| Crystal | Symmetry | System | Functional | Remark | Result | experiment |
|---|---|---|---|---|---|---|
| SbAsO3 | P2_1/c | sheet, 1 monolayer | r2SCAN+D3(BJ) | - | E_f -1.31 eV atom⁻¹ | - |
| Cu6Ni3CoPt2 | Cm | - | MACE-MPA-0 (machine-learned potential) | - | transverse acoustic velocity vT in polycrystalline form 2.316 km/s; θD from elastic constants 334.4 K | - |
| AgMoFr2Br6 | Fm-3m | Cs incorporated on the Fr sublattice (Cs_Fr), 1-in-8 replacement | hybrid DFT (HSE06) | doubtful: it includes the strain energy of another functional's geometry | substitution energy E_sub -0.15 eV | - |
| SrCO3 | P2_1/m | - | DFT (PBEsol) | - | low-frequency dielectric constant 8.0 | SrCO3 (Pnma): static permittivity = 8.85 |
| Ga2Te5 | I4/m | Nb incorporated on the Te sublattice (Nb_Te) (3-fold site), 1-in-20 replacement | DFT (LDA) | doubtful: the moment doesn't fit the electron count, so bands are partly filled on this k-mesh | total magnetic moment per cell 0.849 μB; highest spin moment of any atom 0.458 μB | - |
| Cd3Mg2S2Se3 | Cm | Be incorporated on the Mg sublattice (Be_Mg) (next to 1 S and 3 Se), 1-in-6 replacement | DFT (LDA) | - | theoretical largest gap near EF 0.984 eV; theoretical energy of the lowest unoccupied state relative to the highest occupied state 0.984 eV | - |
| Al2CuPt2Ti | P2/m | (1 1 0) slab, 11.3 Å slab | PET-OMat-S (machine-learned potential) | - | surface formation energy 0.65 J/m^2 | - |
| RhSrAs | P6_3/mmc | - | DFT (r2SCAN) | - | atomic volume 23.1 Å³ per atom | - |
| BiLuO3 | Pnma | (1 0 0) slab, 6.1 Å slab | HISS+SOC | - | theoretical Eg (direct) 3.897 eV | - |
| cubic In2Ge2O7 | - | B incorporated on the Ge sublattice (B_Ge), 1-in-8 replacement | mBEEF | - | total magnetic moment per cell 1 μB; highest spin moment of any atom 0.427 μB | - |
| MgZrNb2O8 | P2 | neutral Nb vacancy (site 2 of 2), 48-atom cell | hybrid DFT (HSE06) | - | mean radial displacement of the defect's first coordination shell (positive outward) 0.243 Å; maximum host-atom displacement Δr_max 0.559 Å | - |
| NiAs-type PdTe | - | neutral Te on the Pd site (Te_Pd), 32-atom simulation cell, Te-rich chemical potentials | SevenNet-l3i5 (machine-learned potential) | - | formation enthalpy 0.99 eV | - |
| SnMnS4 | - | sheet | hybrid DFT (HSE06) | - | conduction band minimum below the vacuum level 5.76 eV | - |
| CoFe2 | I4/mmm | (1 1 0) slab, 5.9 Å slab | HSE12s | doubtful: it includes the strain energy of another functional's geometry | surface formation energy 2.26 J/m^2 | - |
| TlAt | Fm-3m | (0 0 1) slab, 3.5 Å slab | DFT (r2SCAN) | - | E_vac − E_VBM 5.27 eV | - |
| CuKTe | P-6m2 | neutral K vacancy (V_K), 24 atoms per supercell | DFT (r2SCAN) | - | mean radial displacement of the defect's first coordination shell (positive outward) -0.004 Å; maximum host-atom displacement Δr_max 0.056 Å | - |